Relaxed structures from a DFT study of these cases:
- C on Si's site with added H near the interface of SiO2 on 4H-SiC(11-20)
- C on Si's site near the interface of SiO2 on 4H-SiC(11-20)

They can include metastable forms and reference structures, such as a clean host or a free molecule. Learned potentials proposed many of the starting structures, and made any amorphous part.

A periodic cell (C81H5O57Si105, charge +1), relaxed in r2SCAN:
248
Lattice="10.6618 0 0 0 10.0772 0 0.455 0.5969 26.1351" pbc="T T T"
C 8.113 2.122 0.516
Si 2.813 0.165 0.606
C 2.839 2.087 0.575
Si 6.351 7.633 0.65
C 6.426 9.529 0.606
Si 8.128 0.221 0.701
Si 4.581 5.199 0.708
C 4.561 7.088 0.651
C 10.058 7.23 0.733
C 1.093 9.523 0.742
Si 1.034 2.645 0.762
Si 6.34 2.733 0.759
C 0.944 4.54 0.769
C 6.346 4.605 0.808
Si 9.93 5.361 0.774
Si 1.182 7.679 0.874
Si 5.457 0.161 2.15
Si 9.032 2.74 2.125
Si 0.135 0.183 2.209
Si 3.71 2.679 2.173
C 3.695 4.563 2.233
C 7.279 7.119 2.214
Si 3.728 7.724 2.237
Si 9.055 7.782 2.22
C 3.683 9.628 2.186
C 9.023 9.67 2.22
C 5.473 2.049 2.254
C 0.131 2.067 2.256
C 9.037 4.63 2.264
Si 1.922 5.175 2.274
Si 7.259 5.235 2.297
C 1.992 7.045 2.362
Si 2.81 0.179 3.734
Si 8.136 0.208 3.746
C 2.805 2.072 3.734
C 8.145 2.101 3.719
C 6.366 9.628 3.719
Si 1.023 2.692 3.782
Si 6.363 2.695 3.774
C 1.028 4.574 3.809
C 6.361 4.585 3.811
Si 4.589 5.212 3.771
Si 9.921 5.225 3.797
C 4.621 7.111 3.767
C 9.924 7.127 3.775
Si 1.045 7.732 3.808
Si 6.388 7.744 3.752
C 1.037 9.621 3.754
Si 0.143 0.181 5.293
Si 5.474 0.181 5.274
C 0.139 2.071 5.32
C 5.476 2.074 5.315
Si 3.697 2.696 5.281
Si 9.028 2.706 5.286
C 3.7 4.586 5.314
C 9.03 4.593 5.334
Si 1.926 5.216 5.321
Si 7.254 5.223 5.33
C 1.932 7.111 5.338
C 7.263 7.118 5.305
Si 3.71 7.737 5.295
Si 9.032 7.748 5.3
C 3.699 9.626 5.285
C 9.022 9.639 5.294
Si 2.81 0.181 6.824
Si 8.135 0.19 6.829
C 2.808 2.076 6.831
C 8.136 2.083 6.844
Si 1.029 2.698 6.848
Si 4.596 5.22 6.844
C 4.596 7.114 6.836
C 9.924 7.121 6.843
Si 6.368 7.743 6.832
C 1.03 9.629 6.841
C 6.36 9.631 6.829
Si 6.36 2.702 6.851
C 1.037 4.587 6.861
C 6.369 4.591 6.874
Si 9.925 5.226 6.855
Si 1.04 7.742 6.851
C 5.476 2.082 8.402
C 10.794 2.077 8.396
Si 3.696 2.697 8.368
Si 9.021 2.7 8.392
C 3.718 4.587 8.394
C 9.027 4.589 8.413
Si 1.942 5.218 8.374
Si 7.254 5.226 8.405
C 1.932 7.114 8.387
C 7.259 7.12 8.38
Si 3.708 7.739 8.363
Si 9.029 7.752 8.361
C 3.696 9.627 8.372
C 9.018 9.641 8.377
Si 5.472 10.263 8.37
Si 10.798 10.262 8.372
C 2.79 2.068 9.896
Si 1.018 2.689 9.929
C 1.044 4.582 9.909
Si 4.603 5.221 9.935
Si 9.961 5.244 9.891
C 4.603 7.113 9.899
C 9.934 7.12 9.888
Si 6.371 7.747 9.905
Si 1.045 7.753 9.905
C 1.019 9.634 9.918
C 6.354 9.637 9.921
Si 2.798 10.254 9.904
Si 8.133 10.263 9.92
C 8.138 2.105 9.966
Si 6.351 2.702 9.954
C 6.403 4.593 9.981
Si 3.648 2.683 11.433
Si 1.93 5.244 11.405
C 1.949 7.117 11.433
C 7.273 7.125 11.449
Si 3.718 7.731 11.422
Si 9.042 7.713 11.415
C 5.43 2.076 11.489
C 10.767 2.064 11.493
Si 9.036 2.714 11.519
C 3.674 4.567 11.469
Si 7.296 5.249 11.527
C 3.674 9.62 11.456
C 9.015 9.598 11.45
Si 10.781 10.244 11.457
Si 5.44 10.261 11.456
C 9.196 4.686 11.607
C 10.199 5.383 12.567
C 2.67 2.063 12.905
C 0.849 4.72 12.945
C 10.018 6.868 12.88
C 4.635 7.042 12.908
C 8.069 2.024 13.028
Si 0.932 2.74 13.037
Si 6.308 2.684 13.046
C 6.359 4.568 13.049
Si 4.568 5.165 13.009
Si 1.101 7.717 12.995
Si 6.372 7.738 12.966
C 0.98 9.588 12.994
C 6.293 9.628 12.995
Si 2.74 10.24 12.982
Si 8.077 10.19 12.975
H 9.178 4.811 13.758
Si 3.511 2.593 14.43
Si 3.843 7.696 14.407
C 9.018 9.431 14.394
C 7.25 7.122 14.506
C 2.055 7.217 14.544
Si 9.033 7.559 14.478
C 3.693 9.538 14.48
Si 10.687 10.183 14.498
C 10.674 2.02 14.595
C 5.308 2.055 14.56
Si 8.891 2.626 14.555
C 3.624 4.501 14.557
Si 7.155 5.268 14.601
Si 1.905 5.364 14.563
Si 5.429 10.232 14.587
C 8.818 4.47 14.729
H 8.517 9.71 15.332
H 2.831 2.077 15.631
O 4.748 7.304 15.738
O 0.89 4.968 15.752
O 9.711 6.84 15.817
O 3.034 9.488 15.807
O 6.207 9.479 15.825
O 5.415 2.734 15.859
O 6.238 5.087 15.93
O 0.535 9.467 15.871
O 0.345 2.367 15.995
Si 4.832 4.292 16.021
Si 9.958 5.216 15.979
Si 6.294 7.833 15.99
Si 1.761 8.415 15.986
O 8.469 2.157 16.084
Si 9.724 2.693 17.014
O 9.642 4.321 17.303
O 6.945 7.501 17.434
O 1.624 7.598 17.356
O 4.178 4.572 17.451
O 9.792 1.961 18.41
Si 7.141 8.14 18.935
Si 4.483 4.239 19.006
Si 1.707 7.781 18.968
O 8.591 8.878 18.987
O 5.821 9.068 19.124
O 3.297 7.991 19.205
O 4.004 2.745 19.291
O 6.064 4.322 19.307
O 0.612 8.916 19.364
O 3.622 10.382 19.647
O 1.366 6.462 19.849
O 3.686 5.255 19.944
Si 4.378 8.999 19.854
Si 9.309 2.073 19.954
Si 9.815 9.189 20.031
O 7.755 2.463 20.055
O 7.152 7.1 20.16
Si 3.27 1.715 20.267
O 1.688 2.017 20.263
O 9.636 0.625 20.549
Si 6.853 3.689 20.583
O 10.126 3.175 20.794
Si 2.415 5.693 20.833
Si 0.962 2.971 21.346
O 7.715 4.857 21.274
O 9.712 8.338 21.39
O 4.6 8.616 21.404
O 1.674 4.414 21.46
Si 7.148 6.331 21.588
O 5.802 3.212 21.692
O 3.706 1.763 21.818
O 2.989 6.617 22.037
O 5.63 6.315 22.163
Si 4.399 7.346 22.387
Si 5.008 2.203 22.652
O 8.082 6.973 22.744
O 1.016 2.266 22.812
Si 8.974 8.319 22.824
O 5.911 0.921 22.976
O 7.992 9.56 23.129
Si 7.201 0.656 23.912
O 8.09 2.02 23.92
O 4.423 7.887 23.905
O 4.564 2.924 24.017
O 10.054 3.773 24.049
O 10.126 8.257 23.968
Si 0.867 3.122 24.173
O 2.235 4.01 24.34
O 7.601 4.56 24.428
Si 8.653 3.301 24.735
Si 3.657 3.67 25.109
Si 3.973 8.354 25.37
Si 10.309 8.978 25.394
O 6.483 10.475 25.374
O 4.327 5.102 25.526
Si 7.777 5.797 25.493
O 7.46 7.423 25.459
O 0.978 9.953 25.515
O 3.882 9.994 25.471
O 9.16 10.117 25.518
O 0.765 2.45 25.646
H 6.022 2.884 25.736
O 9.386 5.654 25.676
O 2.485 7.745 25.698
H 1.924 5.533 26.033

A periodic cell (C81H5O57Si105, charge +2, net moment 1 μB), relaxed in r2SCAN:
248
Lattice="10.6618 0 0 0 10.0772 0 0.455 0.5969 26.1351" pbc="T T T"
C 8.1 2.122 0.518
Si 2.816 0.185 0.607
C 2.821 2.095 0.582
C 4.546 7.086 0.649
C 6.421 9.523 0.599
Si 8.118 0.225 0.706
Si 1.015 2.637 0.75
Si 4.568 5.196 0.706
C 10.04 7.222 0.74
Si 6.34 7.628 0.651
C 1.079 9.53 0.729
Si 6.325 2.731 0.756
C 0.927 4.535 0.775
C 6.332 4.603 0.808
Si 9.911 5.346 0.782
Si 1.16 7.643 0.888
Si 9.011 2.727 2.127
Si 0.112 0.168 2.249
Si 5.45 0.157 2.15
Si 3.694 2.678 2.179
C 3.683 4.563 2.236
C 7.265 7.109 2.218
Si 3.722 7.719 2.239
Si 9.034 7.769 2.239
C 3.67 9.622 2.186
C 9.011 9.658 2.227
C 5.459 2.045 2.253
C 0.12 2.05 2.252
C 9.025 4.619 2.273
Si 1.906 5.161 2.282
Si 7.241 5.224 2.301
C 1.982 7.044 2.373
Si 2.806 0.172 3.745
C 2.796 2.063 3.739
C 8.134 2.089 3.72
C 6.354 9.617 3.718
Si 8.123 0.198 3.762
Si 1.015 2.679 3.789
Si 6.347 2.685 3.778
C 1.016 4.563 3.816
C 6.349 4.574 3.815
Si 4.575 5.203 3.78
Si 9.906 5.211 3.813
C 4.608 7.102 3.771
C 9.913 7.114 3.784
Si 1.033 7.718 3.83
Si 6.376 7.732 3.762
C 1.029 9.608 3.763
Si 0.132 0.169 5.313
Si 5.465 0.168 5.284
C 0.129 2.058 5.324
C 5.466 2.06 5.316
Si 3.687 2.685 5.291
Si 9.016 2.694 5.292
C 3.69 4.574 5.321
C 9.02 4.58 5.349
Si 1.915 5.201 5.339
Si 7.241 5.208 5.339
C 7.251 7.104 5.31
Si 3.7 7.723 5.307
Si 9.021 7.731 5.32
C 3.689 9.612 5.291
C 9.013 9.623 5.299
C 1.922 7.096 5.351
Si 2.801 0.166 6.837
Si 8.127 0.172 6.843
C 2.798 2.06 6.836
C 8.129 2.066 6.842
C 4.585 7.099 6.845
Si 6.359 7.726 6.844
C 6.352 9.615 6.832
Si 1.021 2.684 6.86
Si 6.351 2.687 6.855
C 1.026 4.571 6.876
C 6.36 4.574 6.878
Si 4.584 5.205 6.858
Si 9.914 5.21 6.884
C 9.914 7.104 6.861
Si 1.03 7.724 6.872
C 1.022 9.612 6.85
C 5.462 2.061 8.399
C 10.787 2.059 8.405
Si 3.684 2.682 8.376
Si 9.017 2.693 8.384
C 3.703 4.57 8.403
C 9.024 4.579 8.446
Si 1.926 5.204 8.4
Si 7.247 5.208 8.411
C 1.921 7.097 8.405
C 7.249 7.1 8.385
Si 3.697 7.721 8.378
Si 9.022 7.723 8.392
C 3.685 9.609 8.379
C 9.013 9.615 8.385
Si 5.46 10.242 8.378
Si 10.79 10.242 8.389
C 2.786 2.05 9.906
C 8.116 2.08 9.924
Si 1.017 2.677 9.94
Si 6.338 2.688 9.943
C 1.036 4.564 9.931
Si 4.578 5.205 9.949
C 4.59 7.095 9.91
C 9.921 7.097 9.937
Si 1.032 7.721 9.934
Si 6.366 7.72 9.917
C 1.013 9.609 9.931
C 6.345 9.614 9.923
Si 2.791 10.234 9.918
Si 8.115 10.255 9.912
C 6.383 4.574 9.97
Si 9.949 5.204 9.975
Si 3.655 2.68 11.436
C 7.294 7.094 11.45
Si 3.7 7.704 11.437
Si 9.039 7.785 11.439
C 8.995 9.65 11.445
C 10.773 2.049 11.504
C 5.431 2.06 11.484
Si 9.01 2.631 11.465
C 3.65 4.56 11.487
Si 1.863 5.201 11.475
Si 7.289 5.198 11.509
C 1.917 7.094 11.474
C 3.67 9.598 11.464
Si 5.434 10.243 11.457
Si 10.785 10.242 11.468
C 9.16 4.563 11.641
C 2.729 2.05 12.925
C 4.649 7.028 12.904
C 8.064 2.029 12.974
Si 6.311 2.674 13.034
C 0.838 4.594 13.014
C 6.364 4.554 13.007
C 9.943 4.709 12.957
Si 4.581 5.157 13.006
H 9.944 6.266 12.967
C 9.952 7.357 13.006
Si 6.382 7.729 12.955
Si 1.098 7.789 13.016
C 1.007 9.649 13.019
C 6.297 9.618 12.992
Si 2.77 10.239 13.001
Si 8.068 10.218 12.989
Si 0.99 2.659 13.062
C 9.185 4.591 14.255
Si 8.979 2.668 14.399
Si 7.317 5.286 14.422
Si 3.861 7.662 14.409
Si 3.555 2.594 14.458
C 7.271 7.143 14.495
C 2.069 7.193 14.526
Si 9 7.76 14.547
C 3.712 9.509 14.495
C 8.959 9.602 14.502
Si 10.695 10.199 14.534
C 5.346 2.023 14.579
C 10.712 2.003 14.604
C 3.706 4.495 14.579
Si 1.959 5.32 14.603
Si 5.449 10.199 14.597
H 8.471 10.012 15.394
H 2.846 2.078 15.643
O 4.766 7.224 15.734
O 6.509 4.931 15.796
Si 10.058 5.303 15.824
O 9.72 6.896 15.783
O 6.202 9.431 15.839
O 3.051 9.455 15.814
O 8.385 2.404 15.901
O 5.439 2.678 15.881
O 0.994 5.027 15.865
O 0.547 9.425 15.871
O 0.28 2.428 16.004
Si 5.015 4.293 15.986
Si 6.3 7.785 15.99
Si 1.779 8.377 15.981
Si 9.606 2.837 16.922
O 9.498 4.464 17.09
O 1.658 7.556 17.347
O 4.426 4.651 17.423
O 6.96 7.436 17.425
O 9.565 2.132 18.327
Si 7.181 8.087 18.919
Si 4.579 4.29 18.993
Si 1.738 7.771 18.952
O 8.62 8.844 18.952
O 5.871 9.017 19.12
O 3.31 8.051 19.194
O 3.962 2.844 19.261
O 0.636 8.898 19.328
O 6.144 4.286 19.366
O 3.776 10.45 19.588
O 1.417 6.454 19.841
Si 4.423 9.02 19.838
Si 9.295 2.116 19.924
O 3.791 5.355 19.89
Si 9.844 9.197 19.979
Si 3.306 1.742 20.218
O 1.708 1.95 20.23
O 7.752 2.414 20.24
O 7.218 7.057 20.153
O 9.711 0.657 20.412
O 10.184 3.206 20.712
Si 6.872 3.683 20.685
Si 2.494 5.69 20.794
Si 1.007 2.957 21.283
O 1.796 4.363 21.374
O 7.749 4.848 21.358
O 9.735 8.41 21.379
O 4.602 8.64 21.398
Si 7.192 6.338 21.604
O 3.71 1.781 21.782
O 5.777 3.272 21.775
O 3.031 6.597 22.029
O 5.675 6.361 22.181
Si 4.42 7.365 22.376
Si 4.982 2.202 22.66
O 8.134 6.994 22.744
O 1.011 2.296 22.776
Si 8.999 8.353 22.805
O 5.895 0.92 22.968
O 8.004 9.577 23.136
Si 7.184 0.662 23.9
O 8.074 2.023 23.927
O 4.408 7.902 23.902
O 4.516 2.87 24.047
O 10.039 3.778 24.046
O 10.149 8.281 23.961
Si 0.856 3.136 24.144
O 2.215 4.033 24.34
O 7.586 4.562 24.431
Si 8.64 3.305 24.728
Si 3.633 3.674 25.107
Si 3.963 8.358 25.366
Si 10.282 8.955 25.405
O 6.479 10.463 25.369
O 4.315 5.1 25.524
Si 7.764 5.798 25.492
O 7.455 7.425 25.462
O 3.861 9.999 25.476
O 9.185 10.134 25.53
O 0.764 2.446 25.62
O 0.974 9.961 25.561
H 6.009 2.878 25.732
O 9.373 5.655 25.68
O 2.463 7.762 25.699
H 1.905 5.525 26.034

A periodic cell (C81H5O57Si105, charge +3), relaxed in r2SCAN:
248
Lattice="10.6618 0 0 0 10.0772 0 0.455 0.5969 26.1351" pbc="T T T"
C 8.091 2.127 0.517
Si 2.804 0.184 0.601
C 2.811 2.096 0.58
C 4.538 7.089 0.65
Si 6.332 7.625 0.646
C 6.406 9.528 0.589
Si 8.119 0.233 0.703
Si 1.005 2.643 0.743
Si 6.316 2.736 0.749
Si 4.557 5.199 0.699
C 10.038 7.229 0.738
C 1.072 9.531 0.737
C 0.919 4.541 0.773
C 6.323 4.607 0.805
Si 9.905 5.356 0.774
Si 1.16 7.659 0.883
Si 9.005 2.734 2.124
Si 0.112 0.178 2.235
Si 5.444 0.166 2.152
Si 3.683 2.68 2.17
C 3.675 4.564 2.236
C 7.262 7.115 2.216
Si 3.717 7.721 2.236
Si 9.035 7.774 2.232
C 3.665 9.624 2.184
C 9.004 9.665 2.228
C 5.452 2.05 2.252
C 0.11 2.06 2.252
C 9.018 4.626 2.27
Si 1.896 5.168 2.276
Si 7.232 5.228 2.294
C 1.978 7.044 2.371
Si 2.804 0.176 3.747
C 2.79 2.066 3.739
C 8.128 2.093 3.721
C 6.35 9.62 3.715
Si 8.121 0.202 3.761
Si 1.007 2.685 3.783
Si 6.342 2.69 3.774
C 1.011 4.566 3.817
C 6.344 4.577 3.814
Si 4.568 5.207 3.774
Si 9.9 5.216 3.807
C 4.605 7.104 3.771
C 9.911 7.117 3.782
Si 1.033 7.721 3.827
Si 6.374 7.734 3.76
C 1.026 9.612 3.758
Si 0.132 0.172 5.312
Si 5.462 0.17 5.287
C 0.126 2.059 5.324
C 5.462 2.061 5.317
Si 3.683 2.688 5.287
Si 9.013 2.698 5.288
C 3.688 4.575 5.322
C 9.018 4.582 5.349
Si 1.911 5.205 5.335
Si 7.238 5.212 5.335
C 7.25 7.106 5.309
Si 3.7 7.725 5.308
Si 9.022 7.733 5.319
C 3.689 9.613 5.292
C 9.013 9.624 5.298
C 1.921 7.099 5.35
Si 2.801 0.167 6.839
Si 8.129 0.173 6.845
C 2.798 2.06 6.836
C 8.129 2.066 6.843
C 4.587 7.1 6.845
Si 6.361 7.727 6.845
C 1.023 9.613 6.849
C 6.354 9.615 6.831
Si 1.021 2.687 6.857
Si 6.351 2.689 6.852
C 1.027 4.572 6.877
C 6.36 4.575 6.878
Si 4.583 5.207 6.856
Si 9.913 5.213 6.882
C 9.915 7.106 6.86
Si 1.032 7.725 6.872
C 5.463 2.06 8.399
C 10.788 2.058 8.405
Si 3.686 2.684 8.373
Si 9.019 2.695 8.382
C 3.705 4.571 8.404
C 9.026 4.579 8.446
Si 1.928 5.206 8.398
Si 7.25 5.21 8.409
C 1.924 7.098 8.405
C 7.252 7.101 8.385
Si 3.7 7.721 8.38
Si 9.026 7.723 8.393
C 3.688 9.609 8.38
C 9.016 9.615 8.385
Si 5.462 10.242 8.38
Si 10.792 10.243 8.39
C 2.788 2.05 9.906
C 8.119 2.079 9.924
Si 1.019 2.679 9.937
Si 6.343 2.691 9.938
C 1.038 4.565 9.932
Si 4.582 5.207 9.948
C 4.594 7.095 9.912
C 9.925 7.097 9.938
Si 1.036 7.721 9.935
Si 6.371 7.719 9.918
C 1.017 9.609 9.931
C 6.349 9.613 9.923
Si 2.794 10.234 9.92
Si 8.119 10.255 9.914
C 6.386 4.574 9.971
Si 9.952 5.205 9.974
Si 3.658 2.682 11.431
Si 3.704 7.704 11.439
Si 9.045 7.784 11.441
C 9 9.65 11.446
C 10.776 2.049 11.505
C 5.432 2.057 11.483
Si 9.012 2.634 11.463
C 3.653 4.561 11.488
Si 1.867 5.202 11.476
Si 7.294 5.199 11.508
C 1.922 7.094 11.475
C 7.299 7.093 11.451
C 3.675 9.598 11.466
Si 5.439 10.24 11.459
Si 10.789 10.242 11.47
C 9.163 4.562 11.642
C 2.735 2.05 12.925
C 4.655 7.03 12.908
C 8.065 2.026 12.979
Si 6.315 2.676 13.02
C 0.844 4.596 13.015
C 6.367 4.55 13.009
C 9.947 4.711 12.96
Si 4.587 5.157 13.007
H 9.953 6.266 12.97
C 9.958 7.357 13.008
Si 6.391 7.725 12.959
Si 1.104 7.79 13.018
C 1.013 9.65 13.02
C 6.304 9.615 12.993
Si 2.775 10.24 13.001
Si 8.076 10.215 12.993
Si 0.992 2.664 13.061
C 9.192 4.591 14.257
Si 8.984 2.67 14.403
Si 7.327 5.282 14.425
Si 3.872 7.656 14.419
Si 3.548 2.603 14.457
C 7.277 7.138 14.499
C 2.078 7.199 14.529
C 3.714 9.516 14.505
C 8.965 9.602 14.505
Si 10.702 10.2 14.537
C 5.35 2.015 14.599
C 10.718 2.004 14.606
C 3.712 4.495 14.581
Si 1.964 5.323 14.605
Si 9.008 7.758 14.552
Si 5.472 10.187 14.602
H 8.48 10.013 15.398
H 2.854 2.079 15.648
O 4.774 7.219 15.74
O 6.516 4.921 15.796
Si 10.065 5.302 15.832
O 9.73 6.896 15.785
O 6.213 9.422 15.845
O 3.06 9.462 15.81
O 8.39 2.404 15.901
O 5.468 2.675 15.866
O 1.002 5.028 15.866
O 0.558 9.431 15.874
O 0.283 2.43 16
Si 5.018 4.301 15.992
Si 6.312 7.774 16.003
Si 1.784 8.38 15.993
Si 9.609 2.834 16.93
O 9.504 4.461 17.093
O 1.666 7.555 17.35
O 4.425 4.637 17.425
O 6.971 7.42 17.43
O 9.567 2.121 18.326
Si 7.185 8.078 18.928
Si 4.576 4.285 19.003
Si 1.738 7.769 18.962
O 8.621 8.839 18.951
O 5.87 9.003 19.112
O 3.308 8.054 19.196
O 3.949 2.844 19.263
O 0.633 8.895 19.326
O 6.143 4.278 19.366
O 3.791 10.45 19.59
O 1.417 6.45 19.844
Si 4.428 9.016 19.84
Si 9.295 2.109 19.927
O 3.792 5.36 19.887
Si 9.843 9.191 19.981
Si 3.302 1.736 20.221
O 1.702 1.934 20.23
O 7.751 2.408 20.237
O 7.221 7.051 20.163
O 9.708 0.651 20.417
O 10.184 3.203 20.707
Si 6.873 3.676 20.686
Si 2.494 5.685 20.796
Si 1.006 2.95 21.28
O 1.802 4.352 21.369
O 7.75 4.839 21.362
O 9.728 8.4 21.378
O 4.61 8.632 21.398
Si 7.192 6.328 21.611
O 3.701 1.78 21.786
O 5.777 3.264 21.775
O 3.031 6.591 22.032
O 5.676 6.351 22.189
Si 4.421 7.358 22.376
Si 4.975 2.2 22.66
O 1.002 2.293 22.776
O 8.133 6.984 22.755
Si 8.997 8.345 22.804
O 5.883 0.914 22.975
O 7.997 9.568 23.136
Si 7.181 0.657 23.889
O 8.067 2.018 23.929
O 4.411 7.901 23.902
O 4.513 2.87 24.049
O 10.03 3.782 24.041
O 10.145 8.283 23.961
Si 0.846 3.134 24.139
O 2.204 4.033 24.34
O 7.572 4.56 24.43
Si 8.632 3.308 24.718
Si 3.623 3.676 25.1
Si 3.955 8.361 25.358
Si 10.287 8.967 25.397
O 6.479 10.464 25.372
O 4.304 5.101 25.522
Si 7.756 5.802 25.481
O 7.444 7.428 25.459
O 3.86 10.001 25.474
O 9.166 10.127 25.534
O 0.748 2.453 25.621
O 0.964 9.968 25.553
H 6.001 2.874 25.729
O 9.363 5.658 25.678
O 2.462 7.76 25.701
H 1.896 5.533 26.032

A periodic cell (C81H5O57Si105, net moment 1 μB), relaxed in r2SCAN:
248
Lattice="10.6618 0 0 0 10.0772 0 0.455 0.5969 26.1351" pbc="T T T"
C 8.104 2.116 0.521
Si 2.804 0.158 0.619
C 2.823 2.08 0.585
C 6.418 9.521 0.612
Si 8.12 0.213 0.711
Si 4.571 5.19 0.719
C 4.552 7.079 0.657
C 10.05 7.223 0.737
Si 6.343 7.626 0.66
Si 1.018 2.635 0.766
Si 6.33 2.726 0.768
C 0.933 4.531 0.778
C 6.337 4.598 0.816
Si 9.921 5.354 0.786
C 1.086 9.515 0.754
Si 1.175 7.67 0.885
Si 9.021 2.731 2.137
Si 0.126 0.172 2.222
Si 5.449 0.151 2.161
Si 3.697 2.67 2.185
C 3.685 4.553 2.24
C 7.27 7.109 2.219
Si 3.719 7.714 2.249
Si 9.047 7.772 2.232
C 3.675 9.618 2.194
C 9.014 9.659 2.227
C 5.462 2.039 2.257
C 0.119 2.056 2.26
C 9.028 4.622 2.272
Si 1.912 5.163 2.288
Si 7.249 5.225 2.309
C 1.983 7.034 2.369
Si 2.802 0.167 3.747
C 2.795 2.06 3.74
C 8.135 2.089 3.721
C 6.358 9.617 3.724
Si 8.129 0.196 3.758
Si 1.013 2.68 3.793
Si 6.352 2.683 3.784
C 1.018 4.562 3.818
C 6.351 4.573 3.816
Si 4.579 5.2 3.784
Si 9.911 5.214 3.812
C 4.612 7.1 3.774
C 9.915 7.115 3.782
Si 1.037 7.719 3.822
Si 6.38 7.733 3.764
C 1.028 9.609 3.762
Si 0.135 0.167 5.308
Si 5.465 0.167 5.286
C 0.13 2.058 5.324
C 5.466 2.06 5.317
Si 3.687 2.683 5.294
Si 9.019 2.693 5.294
C 3.69 4.573 5.321
C 9.021 4.58 5.343
Si 1.914 5.202 5.34
Si 7.245 5.208 5.341
C 1.923 7.098 5.346
C 7.254 7.104 5.31
Si 3.701 7.723 5.309
Si 9.025 7.733 5.317
C 3.69 9.612 5.292
C 9.015 9.625 5.3
Si 2.801 0.165 6.838
Si 8.129 0.171 6.841
C 2.799 2.061 6.835
C 8.128 2.067 6.839
C 4.587 7.099 6.843
Si 6.362 7.727 6.845
C 1.022 9.613 6.849
C 6.353 9.616 6.833
Si 1.02 2.684 6.862
Si 6.352 2.687 6.858
C 1.026 4.572 6.875
C 6.358 4.575 6.874
Si 4.583 5.205 6.859
Si 9.912 5.21 6.881
C 9.914 7.105 6.854
Si 1.03 7.724 6.868
C 5.465 2.062 8.4
C 10.788 2.061 8.402
Si 3.686 2.683 8.379
Si 9.015 2.69 8.386
C 3.699 4.571 8.399
C 9.021 4.577 8.43
Si 1.921 5.204 8.406
Si 7.247 5.208 8.41
C 1.922 7.099 8.397
C 7.25 7.103 8.384
Si 3.696 7.722 8.378
Si 9.025 7.728 8.389
C 3.688 9.611 8.379
C 9.013 9.618 8.382
Si 5.464 10.244 8.38
Si 10.79 10.245 8.39
C 2.785 2.051 9.901
C 8.129 2.076 9.935
Si 1.018 2.682 9.941
Si 6.344 2.687 9.95
C 1.033 4.566 9.936
Si 4.576 5.202 9.947
C 4.588 7.096 9.906
C 9.93 7.1 9.908
Si 1.031 7.727 9.927
Si 6.363 7.725 9.917
C 1.015 9.615 9.927
C 6.347 9.62 9.926
Si 2.789 10.236 9.917
Si 8.132 10.238 9.928
C 6.373 4.571 9.959
Si 9.94 5.225 9.96
Si 3.641 2.678 11.44
Si 9.068 2.723 11.423
C 7.267 7.097 11.439
Si 3.693 7.709 11.433
C 9.027 9.569 11.438
C 5.419 2.062 11.483
C 10.784 2.055 11.504
C 3.653 4.559 11.48
Si 1.873 5.212 11.485
Si 7.278 5.218 11.489
C 1.921 7.097 11.454
Si 9.051 7.673 11.471
C 3.664 9.601 11.463
Si 5.428 10.248 11.462
Si 10.78 10.234 11.47
C 9.142 4.654 11.593
C 2.698 2.041 12.92
H 8.01 3.418 12.889
C 4.635 7.035 12.901
C 8.07 2.289 12.973
C 6.336 4.576 13.019
C 0.886 4.671 13.037
Si 4.562 5.171 13.008
C 9.949 5.226 12.977
C 9.951 6.898 12.995
Si 1.05 7.68 13.011
Si 6.388 7.735 12.956
C 0.969 9.574 13.01
C 6.277 9.623 12.996
Si 8.089 10.002 12.982
Si 2.737 10.218 12.999
Si 0.974 2.742 13.061
Si 6.236 2.685 13.053
C 9.17 4.682 14.318
Si 9.037 2.78 14.43
Si 3.847 7.669 14.402
Si 3.527 2.589 14.451
Si 7.303 5.299 14.462
C 7.251 7.145 14.506
C 2.063 7.199 14.538
Si 9.028 7.628 14.505
C 3.705 9.511 14.491
C 9.014 9.486 14.484
Si 10.695 10.189 14.519
C 5.316 2.024 14.589
C 10.718 2.002 14.59
C 3.691 4.492 14.582
Si 1.95 5.329 14.59
Si 5.43 10.21 14.59
H 8.506 9.836 15.39
H 2.823 2.077 15.641
O 4.757 7.238 15.733
O 6.473 4.944 15.828
O 3.066 9.453 15.829
O 6.192 9.45 15.838
O 8.418 2.427 15.915
O 5.414 2.68 15.899
O 0.988 5.042 15.866
Si 10.049 5.328 15.864
O 9.717 6.925 15.865
O 0.573 9.471 15.882
O 0.306 2.418 16.002
Si 4.986 4.29 15.982
Si 6.291 7.801 15.974
Si 1.778 8.393 15.972
Si 9.645 2.834 16.93
O 9.554 4.455 17.15
O 4.388 4.647 17.426
O 6.935 7.462 17.43
O 1.656 7.583 17.354
O 9.609 2.104 18.331
Si 7.168 8.103 18.914
Si 4.563 4.292 18.986
Si 1.73 7.783 18.951
O 8.609 8.861 18.964
O 5.863 9.039 19.144
O 3.303 8.047 19.218
O 3.973 2.837 19.277
O 0.63 8.91 19.347
O 6.129 4.304 19.364
O 3.748 10.446 19.607
O 1.405 6.465 19.844
Si 9.301 2.117 19.916
O 3.77 5.345 19.896
Si 4.413 9.024 19.853
Si 9.834 9.203 19.991
O 7.207 7.066 20.147
Si 3.304 1.748 20.235
O 1.707 1.968 20.244
O 7.754 2.433 20.203
O 9.697 0.662 20.438
O 10.175 3.208 20.721
Si 6.869 3.69 20.669
Si 2.48 5.7 20.796
Si 0.997 2.967 21.299
O 7.744 4.856 21.344
O 1.774 4.38 21.386
O 9.723 8.406 21.384
O 4.596 8.648 21.414
Si 7.183 6.344 21.595
O 3.714 1.784 21.796
O 5.787 3.261 21.765
O 3.023 6.606 22.03
O 5.663 6.358 22.166
Si 4.415 7.367 22.386
Si 4.992 2.206 22.671
O 8.119 6.998 22.738
O 1.01 2.298 22.784
Si 8.992 8.354 22.817
O 5.902 0.925 22.979
O 7.993 9.579 23.128
Si 7.192 0.662 23.919
O 8.078 2.026 23.927
O 4.418 7.893 23.91
O 4.528 2.887 24.047
O 10.041 3.773 24.047
O 10.138 8.28 23.963
Si 0.858 3.13 24.161
O 2.224 4.02 24.339
O 7.592 4.561 24.435
Si 8.645 3.303 24.746
Si 3.636 3.665 25.126
Si 3.966 8.35 25.38
Si 10.305 8.978 25.404
O 6.476 10.469 25.378
O 4.319 5.093 25.532
Si 7.768 5.794 25.506
O 7.451 7.418 25.464
O 0.972 9.953 25.525
O 3.874 9.989 25.48
O 9.152 10.114 25.524
O 0.76 2.449 25.633
H 6.015 2.883 25.74
O 9.378 5.647 25.684
O 2.476 7.741 25.702
H 1.913 5.527 26.042
